First-principles data

| formula | case | method | remark | result |
|---|---|---|---|---|
| a free-standing (100) film of 6 cation layers cut from body-centred tetragonal (P42/mnm) ZnO | indexed on a 5.5 × 5.5 × 3.3 Å cell, 2×1 cell, with 4 H2O taken up on each face per 36 Å² cell | one-shot HSE06 on r2SCAN+rVV10 orbitals and geometries | not checked against measurements | E_rel (refs. bulk P63mc WZ and free H2O, 0 K) -93.7 meV per cation; E_parent − E_wurtzite, wurtzite being P63mc 50.7 meV per cation |
| freestanding (100)-oriented film of rocksalt AlN (Fm-3m, 8 cation layers thick) | 2×2 in-plane cell, uptake of 2 H2O per face per 32 Å² | r2SCAN+rVV10 | not checked against measurements; it may have no barrier to the lower form; only metastable | E_rel (refs. bulk P63mc WZ and free H2O, 0 K) 219.8 meV per cation; energy relative to the most stable structure found for this film 15 meV per cation |